DFT results

harmonic transition-state theory on optB88-vdW//rev-vdW-DF2 run on the reaction cyclo[CH2CH2CH2CH2CH]* → cyclo[CH2CH2CH2CHCH]* + H* on Mo(111) (remark: the same calculation in rev-vdW-DF2 missed its lab check on barriers) finished: log10 of the forward rate constant in s⁻¹ at 200 °C = 10.7, log10 of the forward rate constant in s⁻¹ at 300 °C = 11.1, log10 of the forward rate constant in s⁻¹ at 400 °C = 11.4, log₁₀(k_−1/s⁻¹), reverse step, per site with θ = 1 for each reacting adsorbate, T = 300 °C = 5.6
harmonic transition-state theory on optB88-vdW//rev-vdW-DF2 run on reaction Ru(acac)2(CO)2* → Ru(acac)2(CO)* + CO* on Ru(0001) precovered with 5.0 H per nm², 1.59 nm² cell, acac: acetylacetonate (remark: the same calculation in rev-vdW-DF2 missed its lab check on clean surfaces' barriers; the search may have missed a lower arrangement of the layer; may be too fast, as any rise to the separated fragments isn't counted) finished: log10 of the forward rate constant in s⁻¹ at 200 °C = 11.8, log10 of the forward rate constant in s⁻¹ at 300 °C = 11.9, log10 of the forward rate constant in s⁻¹ at 400 °C = 12.0
harmonic transition-state theory on optB88-vdW//rev-vdW-DF2 run on elementary step CH3OH* + * → CH3O* + H* on Ir(111) (remark: the same calculation in rev-vdW-DF2 missed its lab check on barriers) finished: log10 of the forward rate constant in s⁻¹ at 200 °C = 6.6, log10 of the forward rate constant in s⁻¹ at 300 °C = 7.6, log10 of the forward rate constant in s⁻¹ at 400 °C = 8.3, log₁₀(k_−1/s⁻¹), reverse step, per site with θ = 1 for each reacting adsorbate, T = 300 °C = 8.3, log10 of the fraction of gas-phase collisions with the surface that lead to reaction at 300 °C = -2.9
harmonic transition-state theory on rev-vdW-DF2 run on surface reaction NH3* + O* → NH2* + OH* on the Al-terminated Al3Ta(110) surface (remark: this method missed its lab check on barriers) finished: common logarithm of the rate constant of the forward reaction in s⁻¹ per site, at 200 °C and unit coverages = 8.0, common logarithm of the rate constant of the forward reaction in s⁻¹ per site, at 300 °C and unit coverages = 8.6, common logarithm of the rate constant of the forward reaction in s⁻¹ per site, at 400 °C and unit coverages = 9.0, log₁₀(k_−1/s⁻¹), reverse step, per site with θ = 1 for each reacting adsorbate, T = 300 °C = 7.4
harmonic transition-state theory on r2SCAN+rVV10//rev-vdW-DF2 run on elementary step CF3C(O)CO* + * → CC(CF3)O* + O* on Rh(211) (remark: the same calculation in rev-vdW-DF2 missed its lab check on barriers; the slab's lower magnetic state isn't used) finished: log10 of the forward rate constant in s⁻¹ at 200 °C = 5.4, log10 of the forward rate constant in s⁻¹ at 300 °C = 6.7, log10 of the forward rate constant in s⁻¹ at 400 °C = 7.6, log₁₀(k_−1/s⁻¹), reverse step, per site with θ = 1 for each reacting adsorbate, T = 300 °C = 1.5
harmonic transition-state theory on RPBE//rev-vdW-DF2 run on elementary step CH2CHCHC* → CHCHCHC* + H* on Si-terminated MoSi2(10-11) (hexagonal phase) (remark: the barrier may be too low, as DFT didn't follow the whole path) finished: log10 of the forward rate constant in s⁻¹ at 200 °C = 4.3, log10 of the forward rate constant in s⁻¹ at 300 °C = 5.8, log10 of the forward rate constant in s⁻¹ at 400 °C = 6.9, log₁₀(k_−1/s⁻¹), reverse step, per site with θ = 1 for each reacting adsorbate, T = 300 °C = 6.1
harmonic transition-state theory on optB88-vdW//rev-vdW-DF2 run on reaction Ti(CH3CH(CH3)O)2* → Ti(CH3CH(CH3)O)(CH3C(CH3)O)* + H* on Al-terminated Al3Ti(110) (remark: the same calculation in rev-vdW-DF2 missed its lab check on barriers; the barrier may be too low, as DFT didn't follow the whole path) finished: log10 of the forward rate constant in s⁻¹ at 200 °C = 3.5, log10 of the forward rate constant in s⁻¹ at 300 °C = 5.0, log10 of the forward rate constant in s⁻¹ at 400 °C = 6.1
harmonic transition-state theory on r2SCAN+rVV10//rev-vdW-DF2 run on the reaction Al(acac)(CH3)2* → Al(acac)(CH3)* + CH3* on Al-terminated RuAl(100), acac: acetylacetonate (remark: the same calculation in rev-vdW-DF2 missed its lab check on barriers; no saddle, as the path falls straight to the products) finished: log10 of the forward rate constant in s⁻¹ at 200 °C = 8.3, log10 of the forward rate constant in s⁻¹ at 300 °C = 8.9, log10 of the forward rate constant in s⁻¹ at 400 °C = 9.4, log₁₀(k_−1/s⁻¹), reverse step, per site with θ = 1 for each reacting adsorbate, T = 300 °C = 9.0, log10 of the fraction of gas-phase collisions with the surface that lead to reaction at 300 °C = 0.0
harmonic transition-state theory on optB88-vdW//rev-vdW-DF2 run on Al(C2H5)I(ads) → AlI(ads) + C2H5(ads) on mixed-terminated (Al/Sc) Al3Sc(111) (remark: the same calculation in rev-vdW-DF2 missed its lab check on barriers) finished: log10 of the forward rate constant in s⁻¹ at 200 °C = -0.3, log10 of the forward rate constant in s⁻¹ at 300 °C = 1.8, log10 of the forward rate constant in s⁻¹ at 400 °C = 3.2, log₁₀(k_−1/s⁻¹), reverse step, per site with θ = 1 for each reacting adsorbate, T = 300 °C = 6.0
harmonic transition-state theory on rev-vdW-DF2 run on cyclo[C(CCH2)CCCHCH](a) → CH2CC(C)CHCHC(a) step on a NiSi(111) slab with mixed Ni–Si termination (remark: this method missed its lab check on barriers; the surface itself rearranges; the barrier may be too low, as DFT didn't follow the whole path; a much lower path may exist) finished: log10 of the forward rate constant in s⁻¹ at 200 °C = -9.0, log10 of the forward rate constant in s⁻¹ at 300 °C = -5.3, log10 of the forward rate constant in s⁻¹ at 400 °C = -2.6, log10 k_b(300 °C) in s⁻¹, backward reaction = 4.0
harmonic transition-state theory on optB88-vdW//rev-vdW-DF2 run on C2H6(a) → C2H5(a) + H(a) on the Al-terminated (001) face of θ-CuAl2 (remark: the same calculation in rev-vdW-DF2 missed its lab check on barriers) finished: log10 of the forward rate constant in s⁻¹ at 200 °C = -2.4, log10 of the forward rate constant in s⁻¹ at 300 °C = -0.1, log10 of the forward rate constant in s⁻¹ at 400 °C = 1.6, log₁₀(k_−1/s⁻¹), reverse step, per site with θ = 1 for each reacting adsorbate, T = 300 °C = 1.9, log10 of the fraction of gas-phase collisions with the surface that lead to reaction at 300 °C = -11.7